First-principles data

According to ωB97M-V without VV10//ωB97X-D3(BJ), gaseous Sb(SH)2 (name: bis(sulfanyl)antimony) (remark: not checked against measurements) has a static isotropic electronic polarizability α_iso of 13.3 Å³.
According to ωB97M-V without VV10//ωB97X-D3(BJ), gaseous GeF (name: fluorogermylidyne radical) (remark: not checked against measurements) has a static isotropic electronic polarizability α_iso of 5.45 Å³.
At the ωB97M-V without VV10//ωB97X-D3(BJ) level, gaseous SbF3 (name: antimony trifluoride) (remark: not checked against measurements) shows a static isotropic electronic polarizability α_iso of 5.43 Å³.
According to ωB97M-V without VV10//ωB97X-D3(BJ), gaseous CH2Ph (name: benzyl radical) (remark: not checked against measurements) has a static isotropic electronic polarizability α_iso of 13.1 Å³.
According to ωB97M-V without VV10//ωB97X-D3(BJ), gaseous SiF2(OtBu) (name: (tert-butoxo)difluorosilicon) (remark: not checked against measurements) has a static isotropic electronic polarizability α_iso of 11.9 Å³.
According to ωB97M-V without VV10//ωB97X-D3(BJ), gaseous Y(SH)2 (name: bis(sulfanyl)yttrium) (remark: not checked against measurements) has a static isotropic electronic polarizability α_iso of 19.7 Å³.
According to ωB97M-V without VV10//ωB97X-D3(BJ), gaseous FeCpMe(CO) (name: carbonyl(cyclopentadienyl)(methyl)iron) (remark: not checked against measurements) has a static isotropic electronic polarizability α_iso of 16.6 Å³.
At the ωB97M-V without VV10//ωB97X-D3(BJ) level, gaseous CuI2 (name: copper diiodide) (remark: not checked against measurements) shows a static isotropic electronic polarizability α_iso of 31.9 Å³.
At the ωB97M-V without VV10//ωB97X-D3(BJ) level, gaseous tBu (name: tert-butyl radical) (remark: not checked against measurements) shows a static isotropic electronic polarizability α_iso of 8.14 Å³.
According to ωB97M-V without VV10//ωB97X-D3(BJ), gaseous SiEt(NMe2) (name: (dimethylamido)(ethyl)silicon) (remark: not checked against measurements) has a static isotropic electronic polarizability α_iso of 14.2 Å³.
According to ωB97M-V without VV10//ωB97X-D3(BJ), gaseous AsH2(SH) (name: (sulfanyl)arsine) (remark: not checked against measurements) has a static isotropic electronic polarizability α_iso of 8.38 Å³.
According to ωB97M-V without VV10//ωB97X-D3(BJ), gaseous nBuSH (name: 1-butanethiol) (remark: not checked against measurements) has a static isotropic electronic polarizability α_iso of 11.0 Å³.
At the ωB97M-V without VV10//ωB97X-D3(BJ) level, gaseous RuH2Cl2 (name: dichlorodihydridoruthenium) (remark: not checked against measurements) shows a static isotropic electronic polarizability α_iso of 10.6 Å³.
According to ωB97M-V without VV10//ωB97X-D3(BJ), gaseous AlI (name: aluminium monoiodide) (remark: not checked against measurements) has a static isotropic electronic polarizability α_iso of 11.3 Å³.
At the ωB97M-V without VV10//ωB97X-D3(BJ) level, gaseous COI2 (name: diiodooxocarbon) (remark: not checked against measurements) shows a static isotropic electronic polarizability α_iso of 13.2 Å³.
At the ωB97M-V without VV10//ωB97X-D3(BJ) level, gaseous GeClBr (name: bromochlorogermylene) (remark: not checked against measurements) shows a static isotropic electronic polarizability α_iso of 10.3 Å³.
At the ωB97M-V without VV10//ωB97X-D3(BJ) level, gaseous Co(CO)(NO)(OH2) (name: aqua(carbonyl)(nitrosyl)cobalt) (remark: not checked against measurements; spin-contaminated) shows a static isotropic electronic polarizability α_iso of 10.4 Å³.
According to ωB97M-V without VV10//ωB97X-D3(BJ), gaseous ZnH(SiMe3) (name: hydrido(trimethylsilyl)zinc) (remark: not checked against measurements) has a static isotropic electronic polarizability α_iso of 14.4 Å³.
At the ωB97M-V without VV10//ωB97X-D3(BJ) level, gaseous SiF3(OPh) (name: trifluoro(phenoxy)silane) (remark: not checked against measurements) shows a static isotropic electronic polarizability α_iso of 13.9 Å³.
According to ωB97M-V without VV10//ωB97X-D3(BJ), gaseous AlH2F (name: fluorodihydridoaluminium) (remark: not checked against measurements) has a static isotropic electronic polarizability α_iso of 4.11 Å³.
At the ωB97M-V without VV10//ωB97X-D3(BJ) level, gaseous Y(OMe)2 (name: dimethoxoyttrium) (remark: not checked against measurements) shows a static isotropic electronic polarizability α_iso of 21.9 Å³.
At the ωB97M-V without VV10//ωB97X-D3(BJ) level, gaseous BHI2 (name: diiodoborane) (remark: not checked against measurements) shows a static isotropic electronic polarizability α_iso of 12.6 Å³.
According to ωB97M-V without VV10//ωB97X-D3(BJ), gaseous GaCl(NMe2)2 (name: chlorobis(dimethylamido)gallium) (remark: not checked against measurements) has a static isotropic electronic polarizability α_iso of 16.6 Å³.
According to ωB97M-V without VV10//ωB97X-D3(BJ), gaseous Si(allyl)H3 (name: (allyl)silane) (remark: not checked against measurements) has a static isotropic electronic polarizability α_iso of 10.1 Å³.
According to ωB97M-V without VV10//ωB97X-D3(BJ), gaseous Ir(OMe) (name: methoxoiridium) (remark: not checked against measurements) has a static isotropic electronic polarizability α_iso of 9.60 Å³.
At the ωB97M-V without VV10//ωB97X-D3(BJ) level, gaseous InMe2(acac) (name: (acetylacetonato)dimethylindium) (remark: not checked against measurements) shows a static isotropic electronic polarizability α_iso of 19.7 Å³.
According to ωB97M-V without VV10//ωB97X-D3(BJ), gaseous GeMeI (name: iodo(methyl)germanium) (remark: not checked against measurements) has a static isotropic electronic polarizability α_iso of 12.6 Å³.
According to ωB97M-V without VV10//ωB97X-D3(BJ), gaseous SnCl3(OSiMe3) (name: trichloro(trimethylsiloxo)tin) (remark: not checked against measurements) has a static isotropic electronic polarizability α_iso of 21.0 Å³.
According to ωB97M-V without VV10//ωB97X-D3(BJ), gaseous MoO2Cl2(NMe3) (name: dichlorodioxo(trimethylamine)molybdenum) (remark: not checked against measurements) has a static isotropic electronic polarizability α_iso of 18.1 Å³.
According to ωB97M-V without VV10//ωB97X-D3(BJ), gaseous GeH3(SH) (name: (sulfanyl)germane) (remark: not checked against measurements) has a static isotropic electronic polarizability α_iso of 8.24 Å³.
According to ωB97M-V without VV10//ωB97X-D3(BJ), gaseous ZnCl2(NHMe2) (name: dichloro(dimethylamine)zinc) (remark: not checked against measurements) has a static isotropic electronic polarizability α_iso of 13.0 Å³.
At the ωB97M-V without VV10//ωB97X-D3(BJ) level, gaseous Rh(MeCp)(C2H4)2 (name: bis(ethylene)(methylcyclopentadienyl)rhodium) (remark: not checked against measurements) shows a static isotropic electronic polarizability α_iso of 22.1 Å³.